Computed values

MoBr3 on Si-terminated Mo5Si3(110)
functional: optB88-vdW//rev-vdW-DF2
remark: the same calculation in rev-vdW-DF2 missed its lab check on binding energies
harmonic free energy of adsorption at 10 Pa (200 °C): -3.60 eV
harmonic free energy of adsorption at 10 Pa (300 °C): -3.30 eV
harmonic free energy of adsorption at 10 Pa (400 °C): -3.00 eV

clean AlN(11-20) slab, reaction CBr4(g) → CBr3* + Br* (dissociative adsorption; CBr3 goes to the N atom and Br to the Al atom) at two bonded surface atoms (bare Al and bare N), 1.07 nm² cell
functional: r2SCAN+rVV10
length of the new C-N bond in the product: 1.31 Å
length of the new Br-Al bond in the product: 2.29 Å